CuAl2 (copper dialuminide) (space group I4/mcm, No. 140), randomly distributed Si_Al substitutional defects, 2.9 defects per 100 lattice sites, i.e. 4% of the Al sublattice
functional: DFT (PBEsol)
electronic density of states at the Fermi energy, N(E_F): 0.32 states/(eV atom)

ZrSi2 (space group Cmcm), randomly placed Si atoms on Zr sites, 11.8 per 100 lattice sites, or 35% of the Zr sites
functional: DFT (PBEsol)
remark: the lattice partly rebuilt itself on relaxing; not fully relaxed
electronic density of states at the Fermi energy, N(E_F): 0.31 states/(eV atom)